Calculated properties

An O vacancy (charge +2) in a-In–Ga–Zn–O with cation ratio In:Ga:Zn = 1:3:2 was studied in r2SCAN (remark: not checked against measurements; a learned potential made the glass; with the core hole its sign may differ; some sites include a lasting rearrangement of the glass), where its scatter (1σ) of the initial-state O 1s binding-energy shift (among 33 sites, each averaged over the O within 4 Å of the defect, relative to the same atoms without it) equals 0.16 eV.
Within r2SCAN, interstitial H (charge -1) in amorphous In-Zn oxide (In:Zn = 2:1) (remark: not checked against measurements; a learned potential made the glass; with the core hole its sign may differ; some sites may ionize in a larger cell; some sites aren't minima in HSE06; some sites include a lasting rearrangement of the glass; most sites probably have a lower form) is found to have a scatter (1σ) of the initial-state O 1s binding-energy shift (among 33 sites, each averaged over the O within 4 Å of the defect, relative to the same atoms without it) of 0.08 eV.